Calculations on the neutral platinum self-interstitial (Ptᵢ) in intermetallic CaLa₂Pt₂ (space group P4/mbm) (calculated in a cell of 30 atoms) with DFT (r2SCAN) yield a density of states within about 0.4 eV of the Fermi energy of 0.724 states/eV per atom. Calculations on a neutral Al-on-Ti antisite (next to 6 Al, 1 Pt and 7 Ru) in Ti2Ru4PtAl3 (space group R3m) (30-atom cell) with r2SCAN+SOC yield a density of states within about 0.4 eV of the Fermi energy of 0.345 states/eV per atom.